Computed values

monoclinic In2Ag2Si in Cm by PBEsol => Si-site bond length averaged over the 12 nearest neighbours 3.026 angstrom